DFT results

We ran PBEsol ΔSCF on HSE06 geometries on an O atom (bonded to 1 H at 1.01 Å, 2 Hf at 2.27 to 2.33 Å and 1 In at 2.36 Å; bonded to the added H; 0.5 Å into the amorphous HfO2 from the interface) at an O vacancy with added 2 H (charge +4; at the interface) in a stack of a-HfO<sub>2</sub>/a-In<sub>3</sub>GaZn<sub>2</sub>O<sub>8</sub> stack (remark: atoms' shifts narrowly missed their lab check; one small model of the interface; includes a wider rearrangement of the stack; the passivant doesn't stay bonded at the defect) and found that its O 1s binding energy shift relative to the average inside the defect-free amorphous HfO<sub>2</sub> is 1.58 eV, its oxygen 1s chemical shift excluding final-state screening, referred to the average photoemission line inside the amorphous HfO<sub>2</sub> film without the defect is 1.39 eV and its O 1s final-state shift, referenced to the mean peak position in the interior of the pristine amorphous HfO<sub>2</sub> is 0.19 eV. We ran r2SCAN+rVV10 on rev-vdW-DF2 geometries on an ordered monolayer of the thiol C10H5F17S (R-SH → RS* + ½ H2, R = 1H,1H,2H,2H-perfluorodecyl) on pristine Al(111) (packing density 2.9 molecules/nm², 1 per supercell) (remark: this kind of calculation missed its lab check; such changes were mostly too negative; a thicker slab binds a little more weakly) and found that its ΔWF upon coating is 0.20 eV. We ran RPBE//r2SCAN+rVV10 on the etch step (*Ge)GeF3 + F(g) → *Ge• + GeF4(g) (F• breaking the last Ge-Ge back bond; once the site has reacted with 2 F2) on F-terminated Ge(111) with one F per top-layer Ge atom (1.25 nm^2 surface supercell) (remark: not checked against measurements; an adsorbed atom starts beneath the surface; its electronic state is in doubt) and found that its reaction energy from the separated reactants to the adsorbed products, before desorption is -3.76 eV and its desorption energy (E<sub>des</sub>) of the gas-phase product is -0.33 eV. We ran rev-vdW-DF2 with HSE06 band edges on I on As's site in Ga7AlAs8 [F-43m] (an ordered alloy, on the 16e site with 1 Al + 3 Ga neighbours at a mean 2.45 Å, with the pure elements as reservoirs) (remark: not checked against measurements) and found that its ΔH<sub>f</sub> (E<sub>F</sub> = E<sub>VBM</sub> + E<sub>g</sub>/2) is 1.80 eV and its stable charge state q at midgap E<sub>F</sub> is 2 e. When Rh<sub>Zn</sub> in OZn (charge 0, spin 3/2, about C3v symmetry, nucleus: O with 4 Zn at 1.96 to 1.98 Å, 5.01 Å from the atom with the most spin, mean of 6 alike) is calculated with r2SCAN on HSE06 geometries, the spin-up minus spin-down electron count in the atom's Voronoi cell is 0.004 electrons. We ran ωB97M-V/SMD//B3LYP-D4 on the wet-etch reaction in which aqueous F⁻ breaks the Si-Si bond of silicon modeled as a SiH<sub>2</sub>(SiH<sub>3</sub>)-SiH<sub>3</sub> cluster (6 additional explicit water molecules, 1 M etchant, associative pathway, not the lowest path found) (remark: this method missed its lab check; rough, as a constrained structure stands in for a saddle) and found that its Gibbs energy of activation at 25 °C taken as the largest increase from the reactants or any preceding minimum is 103.0 kJ mol⁻¹. We ran r2SCAN-D4/SMD//B3LYP-D4 on the wet-etch step in which aqueous F⁻ breaks the Sn-O bond of the SnO<sub>2</sub> cluster model Sn(OH)<sub>3</sub>-OSn(OH)<sub>3</sub> (no further explicit waters, etchant at 1 mol/L, an alternative to the lowest path found, a path on which the metal first binds the new group) (remark: this method missed its lab check; the metal has fewer neighbors than in many solids, so may react far more easily than its film; the metal may hold too few waters; with so few waters the barrier may be far off; ωB97M-V's barriers on metals are below measured ones; forms with a further bridge, which can be much lower, were left out) and found that its Gibbs energy of activation at 25 °C taken as the largest increase from the reactants or any preceding minimum is 103.1 kJ mol⁻¹. When a recoil event initiated on the oxygen sublattice of HfO<sub>2</sub> (monoclinic P2_1/c baddeleyite structure with a < b < c and β = 99°, CN = 3 (Hf), 192-atom cell, 0 K, knock-on direction [1 -0.98 0.34], 17° off aiming at a bonded neighbour, line of flight 0.6 Å from the Hf atom 2.0 Å in front) is calculated with r2SCAN molecular dynamics (remark: this method missed its lab check in oxides; the pseudopotentials are a few % off in the closest collision; from the kinematics of one head-on collision with a free atom), the kinematic threshold energy E<sub>th</sub> of incident Xe ions for any lasting lattice damage is 106 eV and the threshold electron energy for any lasting knock-on damage is 242 keV. We ran ωB97X-D3(BJ) on the ligand redistribution NbI<sub>5</sub>(g) + BCl<sub>3</sub>(g) → NbClI<sub>4</sub>(g) + BCl<sub>2</sub>I(g) and found that its TS entropy at 298 K and 1 bar relative to separated reactants (singlet pathway, step 2 of 2) is -168.8 J/(mol K) and its zero-point energy contribution to the transition-state enthalpy relative to the separated reactants (singlet pathway, step 2 of 2) is -0.2 kJ mol⁻¹. We ran PBEsol on r2SCAN+rVV10 geometries on a shorted capacitor of polar (Pca21) Hf0.5Zr0.5O2 (001) between Ti-ended TiN(111) electrodes (8 cation planes thick, ordered alloy, rock-salt TiN strained to fit the film, single domain, polarization counted from cubic fluorite, with Sn in place of all the outermost cations at its top interface, polarized away from the top interface) (remark: not checked against measurements; an interface reacted; the film became distorted at an interface) and found that its electric field across the film thickness (negative when opposing the polarisation) is -10.4 MV/cm. We ran TASK on N on Si's site near the interface of pseudomorphic Si0.5Ge0.5 on Si(001) (d<sub>int</sub> = 3.1 Å (in Si, from interface #1)) (remark: one site in one model; shallow levels aren't counted) and found that its preferred charge state in the p-type limit (Fermi level at the Si<sub>0.5</sub>Ge<sub>0.5</sub> VBM) is 0.00 e and its stable defect charge state at E<sub>F</sub> = E<sub>C</sub> of Si<sub>0.5</sub>Ge<sub>0.5</sub> is -1 e. We ran r2SCAN on r2SCAN+rVV10 geometries on reacted acetylacetone (enol) (split into C5H7O2 (with no bond to the surface) and H (on N)) on GaN(10-10) with 1 ML of NH<sub>2</sub> on Ga and 1 ML of H on N (1 ML = one per top-layer atom of that element) (θ = 1.01 nm⁻²) (remark: other products may be lower) and found that its vacuum level with the adsorbate relative to that of the adsorbate-free surface is -0.07 eV. We ran r2SCAN on the 102 O atoms in amorphous In-Ga-Zn oxide (In:Ga:Zn = 1:4:1) (defect-free, quenched sample 3) (remark: such values missed their lab check; a learned potential made the glass) and found that its mean absolute C_Q(¹⁷O) (all sites) is 4.68 MHz, its ¹⁷O QCC C_Q (mean magnitude over the 83 oxygen atoms coordinated to 3 metal centers) is 5.04 MHz and its ¹⁷O QCC C_Q (mean magnitude over the 19 oxygen atoms coordinated to 4 metal centers) is 3.09 MHz. When HCO* → CH* + O* over Ni-terminated δ-Ni<sub>2</sub>Si(100) (axes b < a < c) in the presence of 15.3 Si per nm² (cell cross-section 1.05 nm^2) is calculated with optB88-vdW//rev-vdW-DF2 (remark: the same calculation in rev-vdW-DF2 missed its lab check on clean surfaces' barriers), the activation barrier relative to the adsorbed reactant is 0.60 eV, the E<sub>a</sub>,rev (from separately adsorbed products) is 2.60 eV and the coverage-induced shift of the transition-state energy from its clean-surface value, both relative to the gas phase is -0.98 eV. When an O atom (bonded to 3 Ga; 3.69 Å from the defect) at interstitial H (charge -1; as a hydroxyl; nearest metals Ga at 2.5 Å, Ga at 2.5 Å, Ga at 2.7 Å, Ga at 2.9 Å and Ga at 3.1 Å) in am-Ga<sub>2</sub>O<sub>3</sub> is calculated with r2SCAN (remark: such values missed their lab check; a learned potential made the glass; metals trap two of the electrons), the electric quadrupole coupling constant C_Q of the O-17 nucleus is 5.63 MHz and the electric-field-gradient (EFG) asymmetry η is 0.32. When interstitial H in ZnTe [F-43m] (net spin 0 μB at charge +1 and 1 μB at charge 0) is calculated with HISS (remark: one charge is never the lowest (negative U)), the mass-weighted displacement ΔQ between charge states +1 and 0 is 4.21 amu^½ Å and the largest atom displacement on changing charge state, +1/0 is 0.34 Å. When Pb-doped β-Ga<sub>2</sub>O<sub>3</sub> (C2/m, 8.33% of Ga sites substituted, 3.2×10²¹ cm⁻³) (uncharged dopants in a regular array, each next to 6 oxygen atoms, r2SCAN lattice as before doping, mirror-only site symmetry, SOC ignored) is calculated with HSE06 on r2SCAN geometries (remark: not checked against measurements), the computed average energy of the spin-majority Pb s gap state, referenced to the valence-band maximum is 2.68 eV, the computed bottom of the majority-spin Pb s level in the gap above the valence band edge is 2.44 eV, the computed maximum energy of the majority-spin Pb s-derived gap states above the VBM is 2.79 eV, the filling fraction of the majority-spin Pb s state in the bandgap is 100 % and the Pb character of the majority-spin Pb s level in the band gap is 41 %. When crystalline BAs (F-43m) containing 3.12 C_B impurities per hundred B sites (1.1×10²¹ cm⁻³) (non-SOC calculation, ordered array of neutral impurities, host at its undoped r2SCAN lattice constants) is calculated with HSE06 on r2SCAN geometries (remark: not checked against measurements), the root-mean-square matrix element for electron scattering by dopants, multiplied by the cell volume, at wavevector transfer 0.66 Å⁻¹ and 0.01 eV from the band edge is 62 eV Å³. When silicon cluster Si(SiH<sub>3</sub>)<sub>2</sub>F-H: Si-H cleavage by aqueous OH⁻ with N(CH<sub>3</sub>)<sub>4</sub>⁺ (1 M pre-complexed etchant, +3 explicit H2O, associative route) is calculated with r2SCAN-D4/SMD//B3LYP-D4 (remark: this method missed its lab check; no saddle was found, so a constrained structure stands in for it), the Gibbs free energy of the first transition state (Si-O bond formation and H transfer) relative to the separated reactants at 25 °C is 23.9 kJ mol⁻¹. We ran HSE06 on r2SCAN geometries on an O atom (bonded to 2 In and 2 Zn at 1.95 to 2.35 Å) in amorphous In-Zn-O with In:Zn = 1:1 (melt-quench model no. 6, without defects) (remark: such values missed their lab check; a learned potential made the glass) and found that its electric quadrupole coupling constant C_Q of the O-17 nucleus is -1.71 MHz. When the reactant complex of the gas-phase protolysis MoCp2Cl2 + N2H4 → Mo(NH2NH)CpCl2 + CpH (singlet spin state) is calculated with ωB97X-D3(BJ), the entropy relative to the separated reactants at 298 K and 1 bar is -157.0 J/(mol K) and the Hirshfeld charge of the first reactant fragment is -0.01 e. We ran r2SCAN with a full core hole on the O atom (of those within 4 Å) whose 1s level changes most at an O vacancy (charge 0) in amorphous In-Ga-Zn oxide (In:Ga:Zn = 5:1:6) (remark: such values missed their lab check; a learned potential made the glass; some sites may ionize in a larger cell; some sites include a lasting rearrangement of the glass) and found that its mean O K-edge absorption onset over 26 sites (cross-section threshold 0.25 Mb, 1 eV broadening, calibrated to the measured ZnO peak) is 531.66 eV, its onset energy E<sub>onset</sub> of the O K absorption edge at 0.25 Mb (smallest of 26 site values, 1 eV broadening, calibrated against the measured ZnO peak) is 530.87 eV, its O K-edge onset (σ = 0.25 Mb, 1 eV broadening, calibrated to expt. ZnO peak, max. of 26 sites) is 532.59 eV, its 1σ dispersion in the onset position of the oxygen K absorption edge over 26 sites is 0.51 eV, its mean E<sub>onset</sub> at the O K edge (3 sites bonded to 1 Ga + 3 Zn, threshold 0.25 Mb, broadening 1 eV, calibrated to expt. ZnO peak) is 532.37 eV and its 3-site average of the K-shell photoabsorption threshold E<sub>th</sub> of O in a coordination environment of 2 In, 1 Ga and 1 Zn (0.25 Mb crossing, 1 eV smearing, calibrated to the experimental ZnO peak position) is 531.55 eV. We ran HSE06 on r2SCAN geometries on a Zn atom (bonded to 4 O; 3.10 Å from the defect) at interstitial H (charge -1; as H on metal; nearest metals Zn at 1.6 Å, Zn at 1.7 Å, Zn at 2.9 Å, Zn at 3.1 Å and Zn at 3.2 Å) in non-crystalline In–Ga–Zn oxide with [In]:[Ga]:[Zn] = 1:3:6 (remark: such values missed their lab check; a learned potential made the glass; usually not the lowest form at this charge; includes a lasting rearrangement of the glass) and found that its ⁶⁷Zn quadrupole coupling C_Q (eQV_zz/h) is 15.8 MHz. When an O atom (neighbours Ga at 1.81 Å (which has 4 O), In at 2.11 Å (5 O), In at 2.16 Å (6 O)) in non-crystalline In–Ga–Zn oxide with [In]:[Ga]:[Zn] = 3:2:1 (quenched structure 3, no defects, broadening of 1 eV, energy axis shifted so the ZnO peak matches experiment) is calculated with LAK with a full core hole on r2SCAN geometries (remark: such values missed their lab check; a learned potential made the glass), the photon energy at which the O K-edge absorption cross section first reaches 0.25 Mb is 531.95 eV, the O K-edge XAS intensity-weighted average energy (IWAE, 528–548 eV) is 538.32 eV, the position of the 1st of 3 absorption peaks at the O K edge is 534.0 eV, the O K-edge NEXAFS peak energy (2nd peak out of 3) is 537.5 eV and the position of the 3rd of 3 oxygen K-edge X-ray absorption peaks is 539.4 eV. We ran LDA on wurtzite-structure AlN containing 8.33 at.% magnesium and 8.33 at.% silicon relative to total cations ((0001) film, -1% biaxial strain, Al<sub>40</sub>Mg<sub>4</sub>Si<sub>4</sub>N<sub>48</sub> SQS cell, homogeneous polarization switching via the h-BN-like structure) (remark: not checked against measurements) and found that its ΔE<sub>sw</sub> (switching barrier) is 468.1 meV per formula unit, its end-point energy difference of the switching path (final minus initial) at fixed dopant arrangement is 2.0 meV per formula unit and its switched charge density along c divided by two (P<sub>s</sub>) is 141.3 μC cm⁻². When the reactant complex (RC) for the ligand-exchange reaction SiH(OCH<sub>3</sub>)<sub>3</sub> + BH<sub>3</sub> → SiH<sub>2</sub>(OCH<sub>3</sub>)<sub>2</sub> + BH<sub>2</sub>OCH<sub>3</sub> in the gas phase (singlet spin state) is calculated with ωB97M-V//ωB97X-D3(BJ) (remark: not checked against measurements), the enthalpy relative to the separated reactants at 298 K is -76.5 kJ mol⁻¹. When gaseous Rh(C2H5)3 is calculated with ωB97X-D3(BJ), the molecular dipole moment is 0.97 D. When the reaction Si-C + CH3OH → Si-OCH3 + H-C of one molecule with one Si-C bond in amorphous SiBCN containing 8 atomic percent hydrogen (modeled as Si<sub>28</sub>B<sub>24</sub>N<sub>54</sub>C<sub>8</sub>H<sub>10</sub>) (representative scissile bond of 1.9 Å, attacked Si center bearing 2 N and 2 C, departing C bearing 2 B and 2 Si, angled 95°, 115° and 130° from that bond) is calculated with r2SCAN+rVV10 (remark: not checked against measurements; the glass is a bond-switching model; other bonds change too; this glass's gap and easiest reactions may be those of defects), the ΔE(free molecule + empty glass → pre-reaction complex) is 0.65 eV. When an ordered monolayer of the thiol C11H25NS (R-SH → RS* + ½ H2, R = 11-aminoundecyl) on pristine Cu(100) (packing density 4.51 molecules/nm², 2 per supercell) is calculated with rev-vdW-DF2 (remark: not checked against measurements; without the metal adatoms that real thiolates bind), the energy change per molecule on reaction of the gas with the uncoated surface (negative if energy is released) is -2.39 eV and the areal reaction energy ΔE/A (uncoated surface and gas as reference, ΔE < 0 favorable) is -10.8 eV/nm². We ran RPBE//rev-vdW-DF2 on the Al(CH<sub>3</sub>)F<sub>2</sub> adsorbate on the Al/Ru-terminated RuAl(110) facet (remark: the same calculation in rev-vdW-DF2 missed its lab check) and found that its binding energy to the surface (negative if bound) is -0.81 eV and its formation energy relative to Al(s), CH<sub>4</sub>(g), HF(g) and H<sub>2</sub>(g) is -2.69 eV. We ran r2SCAN ΔSCF on the (Si<sub>Zr</sub> + Si<sub>Zr</sub>) complex in monoclinic O<sub>2</sub>Zr [P2<sub>1</sub>/c, no. 14] (charge 0, atom: O with 2 Si at 1.67 to 1.87 Å and 1 Zr at 2.31 Å, 1.7 Å from the defect) (remark: such values missed their lab check) and found that its O 1s core-level shift relative to the same site in the perfect crystal is 1.18 eV, its O 1s core-level shift with respect to the site-averaged pristine bulk value is 0.95 eV, its initial-state term of ΔE<sub>B</sub>(O 1s) (defective minus perfect crystal, same site) is 0.54 eV and its core-hole screening component of the oxygen 1s XPS chemical shift vs. the same crystallographic site in the defect-free crystal is 0.64 eV. When C<sub>6</sub>H<sub>6</sub>(ads) → CHCHCHCHCHCH(ads) on Rh(100) is calculated with rev-vdW-DF2 (remark: not checked against measurements), the energy change of the surface reaction, each species adsorbed on its own is 0.79 eV.